Computed values

At the DFT-r2SCAN level, cubic GaCo [P2$_{1}$3, No. 198] shows a mass density of 8.719 g/cm³, an average nearest-neighbor distance of 2.369 Å, an a of 4.611 Å and a ⟨d$_{NN}$⟩ (Co site, 13-fold coordination) of 2.638 Å.
According to DFT-r2SCAN, chalcopyrite ZnGeAs2 [I-42d] (+1.2% biaxial strain in the (110) plane) has a softest optical mode frequency at q = 0 (negative if unstable) of 76.14 cm^-1.
According to DFT-PBEsol, Ge4SSeTe2 [R-3m] has an arithmetic mean of the Voigt and Reuss shear moduli of 46.16 GPa, a Hill-averaged Young's modulus of 110.8 GPa, an elastic modulus C$_{11}$ of 120.2 GPa, an elastic modulus C$_{12}$ of 26.23 GPa, an elastic modulus C$_{13}$ of 41.00 GPa and an elastic modulus C$_{33}$ of 98.34 GPa.
At the DFT-PBEsol level, orthorhombic Ir$_{2}$NiCr$_{3}$Zr$_{6}$ [Cmmm, No. 65] shows a mean atomic volume of 16.6 Å3/atom.
At the DFT-PBEsol level, rhombohedral TlRbO [R3m, No. 160] shows a total (electronic + ionic) dielectric constant of 12.4.
According to DFT (LDA), tetragonal AlFe$_{2}$Ge [P4/mmm, No. 123] (remark: doubtful: it includes the strain energy of another functional's geometry) has a mixing enthalpy with respect to Pm$\bar{3}$m FeAl and Pm$\bar{3}$m FeGe of -70.62 meV per atom.
According to DFT-PBEsol, tetragonal Ga$_{2}$SiTe [I$\bar{4}$2d, No. 122] (-1% [001] uniaxial strain) has a strain energy of 0.502 meV per atom and a tension-positive uniaxial stress of -0.624 GPa.
According to rSCAN, monoclinic Ga$_{2}$Ni$_{2}$Ba [C2/m, No. 12] has a near-Fermi-level density of states (DOS, window half-width ≈ 0.2 eV) of 0.612 states/eV per atom.
According to r2SCAN+SOC, Y2Au2Ga [Cmmm] has a near-Fermi-level density of states (DOS, window half-width ≈ 0.2 eV) of 0.471 states/eV per atom.
According to r2SCAN+D4, tetragonal ordered MgSe$_{0.25}$Te$_{0.75}$ [I$\bar{4}$2m, No. 121] (+0.8% isotropic strain within the (001) plane) has a relative permittivity ε$_{r}$ (electronic contribution, averaged over directions) of 4.827, an isotropically averaged refractive index n(λ → ∞) of 2.197 and a birefringence Δn (n$_{e}$ − n$_{o}$) of -0.003.
At the BEEF-vdW level, TaV3C4 [Pm-3m] shows a longitudinal sound speed in the polycrystalline material of 8.477 km s⁻¹, a polycrystalline transverse sound velocity of 5.110 km s⁻¹ and a Debye temperature from elastic wave velocities of 789.1 K.
At the PET-OMat-S (machine-learned potential) level, orthorhombic Na$_{2}$GeBr$_{2}$Cl$_{2}$ [Cmmm, No. 65] (+1% [010] uniaxial strain) shows a strain energy of 0.235 meV per atom and a tension-positive uniaxial stress of 0.262 GPa.